{"compound": "monoclinic Sc4O3S3", "space_group": "P2/m", "system": "at a pressure of 8 GPa", "method": "DFT (r2SCAN)", "longest center-to-vertex distance in the O coordination polyhedron [angstrom]": 2.273, "volume strain εV [%]": -6.915}
{"compound": "monoclinic SiO2", "space_group": "C2/c", "system": "+0.8% equibiaxial strain in (010)", "method": "DFT (PBE)", "longest center-to-vertex distance in the O coordination polyhedron [angstrom]": 1.638, "lattice strain Δd/d0 of the (010) planes [%]": 0.291}
{"compound": "GaAlO3", "space_group": "Cm", "system": "-2% biaxial strain in the (001) plane", "method": "DFT (PBE)", "longest center-to-vertex distance in the O coordination polyhedron [angstrom]": 2.051, "lattice strain Δd/d0 of the (001) planes [%]": 1.211}
{"compound": "orthorhombic Ti2NbVO8", "space_group": "Pmmm", "system": "+1% equibiaxial strain in (100)", "method": "DFT (PBEsol)", "longest center-to-vertex distance in the O coordination polyhedron [angstrom]": 2.021, "lattice strain Δd/d0 of the (100) planes [%]": -0.722}
{"compound": "orthorhombic BaTiO3", "system": "+2% equibiaxial strain in (001)", "method": "DFT (LDA)", "longest center-to-vertex distance in the O coordination polyhedron [angstrom]": 2.122, "lattice strain Δd/d0 of the (001) planes [%]": -0.980}
{"compound": "orthorhombic LaVO3", "space_group": "Pnma", "system": "-0.5% equibiaxial strain in (001)", "method": "DFT (PBE)", "longest center-to-vertex distance in the O coordination polyhedron [angstrom]": 2.014, "lattice strain Δd/d0 of the (001) planes [%]": 0.474}
{"compound": "Cu4In3AlO8", "space_group": "P2/m", "system": "at 2 GPa", "method": "DFT (r2SCAN)", "longest center-to-vertex distance in the O coordination polyhedron [angstrom]": 2.214, "volume strain εV [%]": -1.381}
{"compound": "orthorhombic HfNb3O8", "space_group": "Immm", "system": "-3% equibiaxial strain in (001)", "method": "DFT (PBE)", "longest center-to-vertex distance in the O coordination polyhedron [angstrom]": 2.128, "lattice strain Δd/d0 of the (001) planes [%]": 1.495}
{"compound": "beta-InGaO3", "system": "+1.5% equibiaxial strain in (001)", "method": "DFT (PBEsol)", "longest center-to-vertex distance in the O coordination polyhedron [angstrom]": 1.887, "lattice strain Δd/d0 of the (001) planes [%]": -1.001}
{"compound": "monoclinic ordered Hf0.25Zr0.25Ti0.5O2", "space_group": "Pm", "system": "+1.5% uniaxial deformation along [010]", "method": "DFT (PBEsol)", "longest center-to-vertex distance in the O coordination polyhedron [angstrom]": 2.298, "mean ε_trans [%]": -0.320}
{"compound": "Cu2HOI", "space_group": "Pnma", "system": "at 4 GPa", "method": "DFT (PBEsol)", "longest center-to-vertex distance in the O coordination polyhedron [angstrom]": 0.982, "volume strain εV [%]": -11.37}
{"compound": "orthorhombic TiVO4", "space_group": "Pmn21", "method": "DFT (PBEsol)", "longest center-to-vertex distance in the O coordination polyhedron [angstrom]": 1.950}
{"compound": "orthorhombic ScTaO4", "space_group": "Cmmm", "system": "-3.6% equibiaxial strain in (001)", "method": "DFT (PBE)", "longest center-to-vertex distance in the O coordination polyhedron [angstrom]": 2.093, "lattice strain Δd/d0 of the (001) planes [%]": 2.351}
{"compound": "orthorhombic RbVCrO6", "space_group": "Imma", "method": "DFT (LDA)", "longest center-to-vertex distance in the O coordination polyhedron [angstrom]": 1.829}
{"compound": "orthorhombic MgAl2O4", "space_group": "Imma", "method": "DFT (PBE)", "longest center-to-vertex distance in the O coordination polyhedron [angstrom]": 2.061}
{"compound": "ZrTi3O8", "space_group": "P2/m", "system": "-1.5% biaxial strain in the (100) plane", "method": "DFT (PBE)", "longest center-to-vertex distance in the O coordination polyhedron [angstrom]": 2.133, "lattice strain Δd/d0 of the (100) planes [%]": 1.855}
{"compound": "monoclinic ZrGeSi2O8", "space_group": "C2/m", "system": "at a pressure of 8 GPa", "method": "DFT (r2SCAN)", "longest center-to-vertex distance in the O coordination polyhedron [angstrom]": 2.030, "volume strain εV [%]": -2.777}
{"compound": "orthorhombic ordered Ge0.5Si0.5O2", "space_group": "Fmmm", "system": "at a pressure of 4 GPa", "method": "DFT (r2SCAN)", "longest center-to-vertex distance in the O coordination polyhedron [angstrom]": 1.707, "volume strain εV [%]": -3.152}
{"compound": "orthorhombic ordered Sn0.5Ge0.5O2", "space_group": "Cmmm", "system": "-0.75% uniaxial deformation along [010]", "method": "DFT (PBE)", "longest center-to-vertex distance in the O coordination polyhedron [angstrom]": 2.091, "mean ε_trans [%]": 0.061}
{"compound": "MgZnO2", "space_group": "C2/m", "system": "-2.4% uniaxial strain along [100]", "method": "DFT (PBEsol)", "longest center-to-vertex distance in the O coordination polyhedron [angstrom]": 2.153, "mean ε_trans [%]": 0.612}
{"compound": "triclinic ordered Sn0.25Ge0.5Si0.25O2", "space_group": "P-1", "system": "+1% equibiaxial strain in (001)", "method": "DFT (PBEsol)", "longest center-to-vertex distance in the O coordination polyhedron [angstrom]": 2.072, "lattice strain Δd/d0 of the (001) planes [%]": -0.672}
{"compound": "orthorhombic TiRu3O8", "space_group": "Immm", "method": "DFT (r2SCAN)", "longest center-to-vertex distance in the O coordination polyhedron [angstrom]": 2.012}
{"compound": "TiO2-II", "space_group": "Pbcn", "system": "+0.8% uniaxial strain along [001]", "method": "DFT (PBEsol)", "longest center-to-vertex distance in the O coordination polyhedron [angstrom]": 2.079, "mean ε_trans [%]": -0.260}
{"compound": "Sr2HfZrO6", "space_group": "Pmm2", "system": "at 9 GPa", "method": "DFT (PBEsol)", "longest center-to-vertex distance in the O coordination polyhedron [angstrom]": 2.076, "volume strain εV [%]": -4.908}